Computed values

rev-vdW-DF2 gives SiHCH₃(ads) → SiCH₃(ads) + H(ads) on Ni-terminated δ-Ni₂Si(100) (axes b < a < c) (remark: this method missed its lab check) an Ea from the adsorbed reactant of 0.30 eV. transition-state theory on r²SCAN+rVV10 gives the reaction [C2H5S]* + Mo(CO)6 → [C2H5S]Mo(CO)5* + CO at a full inhibitor layer of ethanethiol (bound by EtSH + OH* → C2H5S* + H2O; 4.5 per nm²) on amorphous Al2O3 with 7.2 OH per nm² (1.11 nm² cell, gas at 10 Pa) (remark: not checked against measurements; one patch of a glass that a learned potential made; the slab has a lower form; with estimated vibrations) a common logarithm of the net per-site reaction rate in s⁻¹ at 150 °C, competition from other reactions ignored of -9.3, a common logarithm of the net per-site reaction rate in s⁻¹ at 250 °C, competition from other reactions ignored of -7.4 and a common logarithm of the net per-site reaction rate in s⁻¹ at 350 °C, competition from other reactions ignored of -6.2. CCSD(T)//ωB97X-D3(BJ) gives non-resonant production of the fragment ion pair Zn⁺ + SiH₃O⁻ by electron impact on gaseous Zn(OSiH₃) (remark: not checked against measurements) a 0 K thermochemical limit for the reaction of 8.32 eV. r²SCAN + T-matrix and Boltzmann transport gives Ba on the C site in beta-silicon carbide (defect charge +4, conc. 1E20 cm-3, temp. 300 K, relaxation-time approx., w/o free-carrier scattering) (remark: this method missed its lab check on dopants that give free carriers; the defect's scattering is probably a little low) a phonon frequency at 50% cumulative lattice thermal conductivity of 4.5 THz and a phonon MFP Λ at κ_cum/κL = 50% of 240 nm. ωB97M-V/SMD//B3LYP-D4 with 12 explicit outer waters predicts that the complexation reaction [CrCl₅(H₂O)]²⁻ + Cl⁻ = [CrCl₆]³⁻ + H₂O in water (remark: this method missed its lab check; the method's mean absolute error on like measurements is 1.8 log units) has a log stability constant (log₁₀ K) at 25 °C of -7.0 and a ΔrG⦵(25 °C) of 39.9 kJ mol⁻¹. r²SCAN ΔSCF predicts that an O atom (of a hydroxyl; neighbours Zn at 1.98 Å (which has 5 O), Ga at 2.11 Å (5 O), Ga at 2.18 Å (5 O); H at 0.969 Å; 0.97 Å from the defect) at interstitial H (charge +1; as a hydroxyl; nearest metals Ga at 2.4 Å, Zn at 2.4 Å, Ga at 2.6 Å, Ga at 3.1 Å and Ga at 3.2 Å) in amorphous Ga-Zn oxide (Ga:Zn = 5:1) (remark: a learned potential made the glass; without the cell's charged background, about 0.2 eV higher per unit of positive charge) has an O 1s core-level shift (CLS) from the mean O binding energy in the pristine film of 1.43 eV. LAK on r²SCAN geometries gives an O atom (bonded to 2 In, 1 Ga and 1 Zn; 3.25 Å from the defect) at interstitial H (charge -1; as a hydroxyl; nearest metals Zn at 2.3 Å, Ga at 2.3 Å, Ga at 2.5 Å, Ga at 2.6 Å and Zn at 2.9 Å) in InGaZnO₄ (amorphous) (remark: such values missed their lab check; a learned potential made the glass; it may ionize in a larger cell; metals trap two of the electrons, and in HSE06 such forms are almost never as stable as charge +1) a ¹⁷O NMR quadrupolar coupling parameter C_Q of 1.89 MHz. HSE06 (relaxed in HSE06) gives O interstitial in amorphous In-Ga-Zn-O (In:Ga:Zn = 3:1:1) (at a site where it rests at charge 0 as a peroxide ion, with O bonded to In at 2.16 Å, In at 2.26 Å, In at 2.42 Å, and O bonded to In at 2.23 Å, In at 2.30 Å, In at 2.35 Å) (remark: a learned potential made the glass; not checked against measurements, and a related check on crystals missed; one site in one model) a trap depth Ec − Et (0/-) of 0.02 eV, a trap depth Ec − Et (-/2-) of 0.85 eV, a trap level Et − Ev (0/2-) of 1.92 eV, a trap level Et − Ev (0/-) of 2.34 eV and a trap level Et − Ev (-/2-) of 1.51 eV.